Calculated properties

Formula & Case & Method & Remark & log10 of the rate constant from the adsorbed state in s⁻¹ at 250 °C \\
\hline
SiOCH model surface of methylated a-SiO2 (2.8 Si-CH3/nm², 1.4 OH/nm²) & reaction [C2H3O2]* + Ru(tmm)(CO)3 → [C2H3O2]Ru(tmm)(CO)2* + CO (Ru(tmm)(CO)3 = tricarbonyl(trimethylenemethane)ruthenium) at a full inhibitor layer of acetic acid (bound by AcOH + OH* → C2H3O2* + H2O; 0.7 per nm²), 1.45 nm² cell, gas at 10 Pa & transition-state theory on ωB97M-V//r2SCAN+rVV10 & not checked against measurements; an unconfirmed saddle; one patch of a glass that a learned potential made; the slab may have a lower form; with estimated vibrations & -5.3 \\